Computed values

Q: What does r2SCAN with HSE06 band edges give for Ti replacing C in zinc blende carborundum (growth conditions chosen to minimise the dopant's formation energy, chemical potentials of -1.56 eV (Ti) and -0.54 eV (C) referenced to the elements) (remark: an unsure finite-size correction; not checked against measurements)?
A: The formation energy E_f of the defect with charge +3 for a Fermi level at the top of the valence band is 4.42 eV.